- reactant complex of the gas-phase abstraction Rh(C2H4)2(acac) + CH3 → Rh(CH3C(O)CHC(CH2)O)(C2H4)2 + CH4, doublet; acac: acetylacetonate: ωB97X-D3(BJ) entropy minus the summed entropies of the isolated reactants, all at 1 bar and 298 K -145.6 J/(mol K), Rh···C separation in the additional bonding contact between the reactants 2.16 Å, Mayer bond index of the additional Rh–C bond joining the two reactants 0.87, overall charge on the first reactant's atoms by Hirshfeld (stockholder) partitioning 0.16 e, sum of atomic spin populations over the first reactant 0.71
- an intermediate of the gas-phase ligand exchange TiCl4 + Al(N(CH3)2)3 → Ti(N(CH3)2)Cl3 + Al(N(CH3)2)2Cl, singlet, with both the old and the new bonds: ωB97X-D3(BJ) entropy minus the summed entropies of the isolated reactants, all at 1 bar and 298 K -183.3 J/(mol K), overall charge on the first reactant's atoms by Hirshfeld (stockholder) partitioning -0.09 e
- the product complex of the gas-phase ligand exchange PtCl2(CO)2 + AlH(CH3)2 → PtHCl(CO)2 + Al(CH3)2Cl, singlet: ωB97X-D3(BJ) entropy minus the summed entropies of the isolated reactants, all at 1 bar and 298 K -161.8 J/(mol K), Cl···Al separation in the additional bonding contact between the reactants 2.39 Å, Mayer bond index of the additional Cl–Al bond joining the two reactants 0.49, overall charge on the first reactant's atoms by Hirshfeld (stockholder) partitioning 0.07 e
- the reactant complex of the gas-phase insertion SiBr4 + SiH2 → SiH2BrSiBr3, singlet: ωB97X-D3(BJ) entropy minus the summed entropies of the isolated reactants, all at 1 bar and 298 K -123.4 J/(mol K), overall charge on the first reactant's atoms by Hirshfeld (stockholder) partitioning 0.23 e
- RhCl(PF3)2···Si2H6 precursor complex on the gas-phase silylation pathway to Rh(SiH3)(PF3)2 + SiH3Cl, spin multiplicity 1: ωB97X-D3(BJ) entropy minus the summed entropies of the isolated reactants, all at 1 bar and 298 K -175.6 J/(mol K), Rh···Si separation in the additional bonding contact between the reactants 2.32 Å, Mayer bond index of the additional Rh–Si bond joining the two reactants 0.91, overall charge on the first reactant's atoms by Hirshfeld (stockholder) partitioning 0.11 e
- product complex of the gas-phase silylation Rh(C2H4)2Cp + SiH4 → Rh(C2H4)2(SiH3) + CpH, spin multiplicity 1: ωB97X-D3(BJ) entropy minus the summed entropies of the isolated reactants, all at 1 bar and 298 K -145.5 J/(mol K), overall charge on the first reactant's atoms by Hirshfeld (stockholder) partitioning 0.05 e
- product complex of the gas-phase protolysis Ru(dmpd)2 + HCl → Ru(dmpd)Cl + Hdmpd, singlet; Hdmpd: 2,4-dimethyl-1,3-pentadiene, dmpd: 2,4-dimethylpentadienyl: ωB97X-D3(BJ) entropy minus the summed entropies of the isolated reactants, all at 1 bar and 298 K -133.8 J/(mol K), overall charge on the first reactant's atoms by Hirshfeld (stockholder) partitioning 0.30 e
- reactant complex of the gas-phase reaction CH3C(O)OH + Si(CH3)(OSiH3)3 → CH4 + Si(OSiH3)3(OC(O)(CH3)), singlet; second reactant: a molecular model of a methyl; surface modeled: a low-k organosilicate: ωB97X-D3(BJ) entropy minus the summed entropies of the isolated reactants, all at 1 bar and 298 K -159.7 J/(mol K), overall charge on the first reactant's atoms by Hirshfeld (stockholder) partitioning 0.01 e
- reactant complex of the gas-phase protolysis CuCl + CH3CH(CH3)OH → Cu(CH3CH(CH3)O) + HCl, spin multiplicity 1: ωB97X-D3(BJ) entropy minus the summed entropies of the isolated reactants, all at 1 bar and 298 K -146.8 J/(mol K), overall charge on the first reactant's atoms by Hirshfeld (stockholder) partitioning -0.22 e
- intermediate in the gas-phase ligand-exchange reaction WF6 + Al(CH3)2Cl → WClF5 + Al(CH3)2F, singlet state, after bond formation but before bond cleavage: ωB97X-D3(BJ) entropy minus the summed entropies of the isolated reactants, all at 1 bar and 298 K -168.7 J/(mol K), overall charge on the first reactant's atoms by Hirshfeld (stockholder) partitioning -0.04 e
- intermediate in the gas-phase ligand-exchange reaction MoOCl4 + AlI3 → MoOCl3I + AlClI2, singlet state, after bond formation but before bond cleavage: ωB97X-D3(BJ) entropy minus the summed entropies of the isolated reactants, all at 1 bar and 298 K -170.0 J/(mol K), overall charge on the first reactant's atoms by Hirshfeld (stockholder) partitioning 0.19 e
- reactant complex of the gas-phase reaction Si(CH3)3(NHSi(CH3)3) + C6H5OH → Si(CH3)3(OC6H5) + Si(CH3)3(NH2), singlet; second reactant: a molecular model of a phenolic hydroxyl; surface modeled: an oxidised carbon mask, or a resist: ωB97X-D3(BJ) entropy minus the summed entropies of the isolated reactants, all at 1 bar and 298 K -177.6 J/(mol K), overall charge on the first reactant's atoms by Hirshfeld (stockholder) partitioning 0.08 e
- pre-reactive complex for the protonolysis reaction TaBr5 + CH3OH → Ta(CH3O)Br4 + HBr in the gas phase, spin multiplicity 1: ωB97X-D3(BJ) entropy minus the summed entropies of the isolated reactants, all at 1 bar and 298 K -146.7 J/(mol K), overall charge on the first reactant's atoms by Hirshfeld (stockholder) partitioning -0.21 e
- reactant complex of the gas-phase oxidative addition MoCp(CO)(NO) + HI → MoHCpI(CO)(NO), spin multiplicity 1: ωB97X-D3(BJ) (ωB97X-V for some structures) entropy minus the summed entropies of the isolated reactants, all at 1 bar and 298 K -141.4 J/(mol K)
- intermediate in the insertion reaction TiBr4 + SiH2 → Ti(SiH2Br)Br3 in the gas phase, off-pathway species, S = 0, with both reactant-side and product-side bonds: ωB97X-D3(BJ) entropy minus the summed entropies of the isolated reactants, all at 1 bar and 298 K -150.9 J/(mol K), Ti···H separation in the additional bonding contact between the reactants 1.96 Å, Mayer bond index of the additional Ti–H bond joining the two reactants 0.30, overall charge on the first reactant's atoms by Hirshfeld (stockholder) partitioning -0.05 e
- complex of RhI(CO)2 with SiH2ClI formed when RhCl(CO)2 and SiH2I2 exchange ligands in the gas phase, spin multiplicity 1: ωB97X-D3(BJ) entropy minus the summed entropies of the isolated reactants, all at 1 bar and 298 K -183.2 J/(mol K), Rh···I separation in the additional bonding contact between the reactants 2.59 Å, Mayer bond index of the additional Rh–I bond joining the two reactants 0.92, Rh···Si separation in the additional bonding contact between the reactants 2.33 Å, Mayer bond index of the additional Rh–Si bond joining the two reactants 0.80, overall charge on the first reactant's atoms by Hirshfeld (stockholder) partitioning 0.22 e